According to r²SCAN, Te incorporated on the S sublattice in zinc-blende ZnS has a distance from the Te atom to its nearest neighbour, Zn (charge +1) of 2.56 Å and a displacement of the Te atom from the lattice site (charge +1) of 0.01 Å. At the HSE level, Te incorporated on the S sublattice in ordered ZnSe0.25S0.75 in P-43m (alloy with ordered site occupancies) shows a distance from the Te atom to its nearest neighbour, Zn (charge +1) of 2.60 Å and a displacement of the Te atom from the lattice site (charge +1) of 0.04 Å.